First-principles data

| Compound | Space group | System | Functional | Result |
|---|---|---|---|---|
| rhombohedral MoS2 | - | Y substituting for Mo (Y_Mo), 1/12 substitution | r2SCAN+D3(BJ) | lattice parameter along the a axis 3.239 angstrom; c lattice constant 18.14 angstrom; average distance from the dopant site to its 6 nearest neighbors 2.621 angstrom; ΔV_atom/V_atom 2.641 % |
| orthorhombic NbMoSi (001) | Pnma | film 12.0 angstroms in thickness | DFT (r2SCAN) | surface formation energy 2.54 J/m2 |
| orthorhombic Sn3Si6C (010) | Imm2 | film 3.9 angstroms in thickness | DFT (r2SCAN) | CBM depth below vacuum 4.73 eV |
| trigonal Mg3Y3IrZn2 | P31m | neutral missing Zn atom (v_Zn), 27 atoms/cell | hybrid DFT (HSE06) | DOS within ~0.4 eV of E_F 0.701 states/eV per atom |